Calculated properties

With r2SCAN, we obtain for Ca₂MgAg₃ (P-3m1) an average interband dielectric loss factor ε″ over the 800–2500 nm band of 38.